hydrogen-passivated silicon (001) 2×1 surface at +3.0% strain parallel to the surface, reaction Ge2H6(g) + H* → GeH3* + GeH4(g) (exchange with a surface group; the molecule's Ge atom gives one of its own H atoms to the leaving group, and takes the surface's) at a surface Si atom, lateral cell area of 2.51 nm² by HSE06-D3(BJ)//r2SCAN+rVV10 (remark: not checked against measurements) => ΔE‡ (from the adsorbed state) 1.72 eV, relative energy of the transition state (zero = separated reactants) 1.15 eV, backward barrier from the adsorbed products 1.64 eV, overall energy barrier including desorption (largest rise from any state to a later one) 1.72 eV
α-cristobalite SiO₂(101) surface with a single-silanol density of 4.9 nm⁻², reaction O-SiMe3* + InMe3 → O-InMe2* + SiMe4 (inhibitor's displacement; following O-H* + SiMe3(NMe2) → O-SiMe3* + HNMe2; the grafted Si is bonded to one O of the surface), lateral cell area of 1.63 nm² by r2SCAN+rVV10 (remark: not checked against measurements) => ΔE‡ (from the adsorbed state) 2.16 eV, relative energy of the transition state (zero = separated reactants) 1.22 eV, backward barrier from the adsorbed products 2.00 eV, overall energy barrier including desorption (largest rise from any state to a later one) 2.16 eV